Simulation summary

surface step CH2CH* + O* → CH2C* + OH* on the (111) face of iridium
functional: optB88-vdW//rev-vdW-DF2
remark: the same calculation in rev-vdW-DF2 missed its lab check
transition-state energy relative to the separately adsorbed reactants: 1.32 eV

Mo(CO)6* → Mo(CO)5* + CO* on the Si-terminated (10-11) surface of hexagonal MoSi2
functional: harmonic transition-state theory on rev-vdW-DF2
remark: this method missed its lab check on barriers; the surface itself rearranges
log10 of the backward rate constant in site⁻¹ s⁻¹ at 300 °C and unit coverages: -7.5

a-HfO2 (6.7 OH/nm²), reaction O-H* + Hf(NMe2)4 → O-Hf(NMe2)3* + HNMe2 (Hf(NMe2)4 = tetrakis(dimethylamido)hafnium) at a full inhibitor layer of ethanol (bound by EtOH + OH* → C2H5O* + H2O; 5.9 per nm²), less one molecule per cell,, 1.19 nm² surface unit cell
functional: rev-vdW-DF2//r2SCAN+rVV10
remark: not checked against measurements; an unconfirmed saddle; one patch of a glass that a learned potential made
E_TS relative to the separated reactants: 0.41 eV
ΔE‡ (from the adsorbed state): 1.10 eV
transition-state energy difference between the inhibited and uninhibited surfaces (inhibited − uninhibited, each at its best site): 2.08 eV

an O vacancy near the interface of SiO2 on the polar faces of 4H-SiC, 2.6 Å into the amorphous SiO2 from interface 1, the Si face, (0001), of 4H-SiC against SiO2, at a site bonded to 2 Si
functional: HSE06
remark: one site in one model; a metastable level; the carrier is trapped on other atoms nearby; not converged with the cell's size; this method missed its lab check; includes rebonding
ΔQ = (Σ m_i ΔR_i²)^½ between charge states +2 and +1: 3.2 amu^½ Å

w-Al0.67Sc0.33N(0001) capacitor (Pt(111) electrodes, shorted, V = 0), 8 cation planes thick, ordered alloy with zigzag chains of the rarer cation, fcc Pt strained to fit the film, abrupt single-domain model, with 1/3 N removed for each outermost cation at its top interface, polarized away from the top interface
functional: r2SCAN+rVV10
remark: not checked against measurements
E_z in the film (+z along the out-of-plane polarization): 3.4 MV/cm

the reaction Rh(CH2CHCHCH2)(Cp)* + O* → Rh(CH2CHCCH2)(Cp)* + OH* on Rh(111)
functional: rev-vdW-DF2
C–H distance in the transition state, breaking bond: 1.36 Å
TS H···O distance (bond formation): 1.31 Å
modulus of the imaginary harmonic frequency of the transition structure on a rigid slab: 1461 cm^-1
q_ads(TS), net Bader charge: -0.66 e
ZPE(TS) − ZPE(reactant state): -0.19 eV

gas-phase reaction MoOCl4 + Si(NH2)(OSiH3)3 → MoO(NHSi(OSiH3)3)Cl3 + HCl, second reactant: a molecular model of an amino group on oxide; surface modeled: silicon oxynitride
functional: ωB97X-D3(BJ)
remark: the new group bends back onto the metal, which a surface may not allow
Δ_rS(298 K, 1 bar): -75.5 J/(mol K)
reaction zero-point energy change ΔE_ZPE: -7.0 kJ/mol

a-SiO2 (4.1 OH/nm²), TiCl4 adsorbed on a full inhibitor layer of bis(dimethylamino)dimethylsilane (bound by SiMe2(NMe2)2 + H* → SiC4H12N* + C2H7N; 2.1 per nm²), 1.45 nm² surface unit cell
functional: transition-state theory on r2SCAN+rVV10
remark: not checked against measurements; one patch of a glass that a learned potential made; the slab has a lower form; with estimated vibrations
Arrhenius desorption activation energy of the intact molecule at 250 °C: 0.66 eV
log10(ν_des / s⁻¹) for desorption of the intact molecule at 250 °C: 17.4
log10(k_des/s⁻¹) for molecular desorption at 150 °C: 9.6
log10(k_des/s⁻¹) for molecular desorption at 250 °C: 11.1
log10(k_des/s⁻¹) for molecular desorption at 350 °C: 12.1

HZO [Pc, monoclinic], interstitial Fe (Fe_i) diffusion, an ordered alloy, path: the lowest for long-range travel along one line, charge 0
functional: r2SCAN
remark: a rival form or path lies close; the supercell may bias an open shell's anisotropy; not checked against measurements
migration barrier at a hydrostatic volumetric strain of -1.5%: 1.782 eV
migration barrier at a hydrostatic volumetric strain of +1.5%: 1.702 eV
hopping barrier for (001) biaxial strain of -2%: 1.909 eV
hopping barrier for (001) biaxial strain of +2%: 1.552 eV
E_m under [100] uniaxial stress at -1% strain: 1.797 eV
E_m under [100] uniaxial stress at +1% strain: 1.687 eV

indium zinc oxide (amorphous, 1 In per 1 Zn), O atom (bonded to 3 In and 1 Zn; 3.20 Å from the defect) at interstitial H (charge +1; as a hydroxyl; nearest metals In at 2.3 Å, Zn at 2.5 Å, In at 2.6 Å, In at 2.6 Å and In at 2.9 Å)
functional: LAK on r2SCAN geometries
remark: such values missed their lab check; a learned potential made the glass
oxygen-17 quadrupolar coupling C_Q: 2.38 MHz

gaseous HfCl(NH2)3, name: triamidochlorohafnium
functional: ωB97X-D3(BJ)
Hirshfeld atomic charge of Hf: 0.75 e
Hirshfeld atomic charge of Cl: -0.26 e
Hirshfeld q(NH2) per ligand: -0.16 e

H_i defect in amorphous In-Zn oxide, cation ratio In:Zn = 5:1
functional: r2SCAN
remark: a learned potential made the glass; not checked against measurements
σ over sites of the lowest single-hop barrier, proton hopping to another O, charge +1: 0.28 eV